DFT results

| compound | symmetry | case | method | maximum long-time d-shell magnetic moment in the paramagnetic phase [Bohr magnetons] | largest instantaneous d-electron local moment [Bohr magnetons] | mass enhancement m*/m |
|---|---|---|---|---|---|---|
| HfMo2N4V | No. 156 | +0.5% biaxial strain in the (0001) plane | PBEsol+DMFT | 0.558 | 1.812 | 1.492 |